With PBEsol, we obtain for Au3 Ca4 Rh1 (R-3m) (remark: without LO-TO splitting) a highest zone-center phonon of 220 cm-1.
Calculations on Ni2 Ti3 Zr2 (C2/m) with PET-OMat-S (machine-learned potential) (remark: without LO-TO splitting) yield a highest zone-center phonon of 275 cm-1.
With PBEsol, we obtain for As4 Ga4 In1 N1 (R3m) (remark: without LO-TO splitting) a highest zone-center phonon of 562 cm-1.
Calculations on Cu2 Mg1 Se4 Si1 (I-42m) with PBEsol (remark: without LO-TO splitting) yield a highest zone-center phonon of 404 cm-1.
With PET-OMAD-S+D3(BJ) (machine-learned potential), we obtain for Cl5 Cs2 Tl1 (I4mm) (remark: without LO-TO splitting) a highest zone-center phonon of 282 cm-1.
Calculations on Ge2 Ru3 V2 (R3m) with PBEsol (remark: without LO-TO splitting) yield a highest zone-center phonon of 278 cm-1.
Calculations on As1 Hf2 Si1 Te2 (P-4m2) with LDA (remark: without LO-TO splitting) yield a highest zone-center phonon of 337 cm-1.
With PET-OMat-S (machine-learned potential), we obtain for Fe2 La2 N1 P2 (C2/m) (remark: without LO-TO splitting) a highest zone-center phonon of 690 cm-1.